First-principles data

When the gas-phase dissociative ionization e⁻ + GeH3(hmds) → GeH2(hmds) + H⁺ + 2 e⁻ (hmds: bis(trimethylsilyl)amido) is calculated with PBE0-D3(BJ)//ωB97X-D3(BJ) (remark: not checked against measurements), the reaction threshold energy from thermochemistry at 0 K is 16.96 eV.

We ran TASK on In on Hf's site near the interface of amorphous HfO2 on amorphous InGa3Zn2O8 (5.7 Å into the amorphous HfO2 from interface 2, at a site bonded to 7 O) (remark: one site in one model; includes a wider rearrangement of the stack; involves a charge at which the stack's own anions bond to each other; not converged with the cell's size; the same calculation in HSE06 missed its lab check) and found that its effective correlation energy U for defect charge q = 0 is -1.10 eV.

We ran r2SCAN+rVV10//rev-vdW-DF2 on the reaction ScCp3* → Sc(cyclo[CCHCHCHCH])Cp2* + H* on Al/Sc-terminated Al3Sc(111) precovered with 2.5 (Cp) per nm² (2.03 nm² cell) (remark: the same calculation in rev-vdW-DF2 missed its lab check on clean surfaces' barriers; the surface itself rearranges; only an estimate, as no saddle converged) and found that its transition-state energy relative to that on the clean surface, both referenced to the gas phase is 0.40 eV.

We ran HSE06 on r2SCAN+rVV10 geometries on wurtzite ZnO with 25% Be on the cation sublattice ((0001) film, 0% biaxial strain, Zn36Be12O48 SQS cell, homogeneous polarization switching via the h-BN-like structure) and found that its calculated electronic band gap (at the transition state) is 3.51 eV.

When the etch reaction NiO(s) + 2 HCl(g) + 2 pyridine(g) → NiCl2(py)2(g) + H2O(g) (py = pyridine) of periodic bulk crystal of NiO (Fm-3m) is calculated with RPBE//r2SCAN+rVV10 (remark: only r2SCAN+rVV10 has a lab check's verdict; a structure isn't fully relaxed; another spin state is close in energy), the overall reaction energy per removed atom is -1.85 eV.

When the etch step (*Ge)GeF3 + HCl(g) → *GeH + GeClF3(g) (HCl breaking the last Ge-Ge back bond; once the site has reacted with 2 HF) on H-Ge(111) surface with each top Ge atom singly terminated (1.25 nm² slab model) is calculated with rev-vdW-DF2//r2SCAN+rVV10 (remark: not checked against measurements), the initial-state adsorption energy E_ad (negative for binding) is -0.30 eV.

When C2H5* on Al/Cu-terminated θ-CuAl2(101) (lateral cell area: 1.41 nm²) is calculated with rev-vdW-DF2 (remark: not checked against measurements), the mean formation energy per adsorbate at 0.7 per nm², against CH4(g) and H2(g) is 0.95 eV, the mean formation energy per adsorbate at 2.1 per nm², against CH4(g) and H2(g) is 0.94 eV, the mean formation energy per adsorbate at 3.6 per nm², against CH4(g) and H2(g) is 0.95 eV, the mean formation energy per adsorbate at 4.3 per nm², against CH4(g) and H2(g) is 0.96 eV, the mean formation energy per adsorbate at 5.0 per nm², against CH4(g) and H2(g) is 1.03 eV and the mean formation energy per adsorbate at 6.4 per nm², against CH4(g) and H2(g) is 1.15 eV.

When the band of the symmetric N-C stretch of CH3 bonded to N (one mode per cell) at the reacting site before the step NMe2* + H* → HNMe2 (earlier: HNMe2 dissociates at a bond to H) on bare Ru(0001) (1.0 nm² cell) is calculated with rev-vdW-DF2 (remark: such values missed their lab check in r2SCAN+rVV10), the harmonic wavenumber is 902 cm^-1.